First-principles data

According to r²SCAN+rVV10, the reaction Si-N + HF → Si-F + H-N of one molecule with one Si-N bond in non-crystalline Si4O5N2 (at one 1.62 Å bond picked for a low transition state, with the attacked Si bonded to 3 N and 1 O, and the leaving N to 2 Si at an angle of 142° to the bond) (remark: barely checked against measurements; a learned potential made the glass; probably about 0.2 eV too low, to judge by coupled cluster on molecules; the highest of 3 saddles; the attacked bond doesn't fully break; a higher saddle may lie on the way) has a reaction barrier measured from the free molecule and the empty glass of -0.28 eV and a reaction barrier measured from the molecule's most stable state beside the bond of 0.30 eV.